{"compound": "zinc-blende GaAs", "space_group": "F-43m", "system": "Be on Ga's site next to a vacancy of As, charge -1, spin 1/2, about Cs symmetry, nucleus: As with 4 Ga at 2.45 to 2.49 Å, 2.49 Å from the atom with the most spin", "method": "r2SCAN on HSE06 geometries", "remark": "this charge is never the stable one; the isotropic part lacks core polarization; in a test radical the isotropic part was over 25% off the all-electron value", "isotropic ⁷⁵As hyperfine coupling a [MHz]": 127, "axial ⁷⁵As hyperfine coupling b (A∥ = a + 2b) [MHz]": 16.2}